When ordered Ge$_{0.5}$Si$_{2.5}$N$_4$ in #6 is calculated with HSE06, the calculated maximum gap around the Fermi energy is 5.521 eV and the calculated gap between the highest occupied and lowest unoccupied levels is 5.521 eV. We ran revPBE on ordered Zr$_{0.5}$Ti$_{0.5}$N (100) in #59 (9.3 Å thick) and found that its WF is 2.68 eV.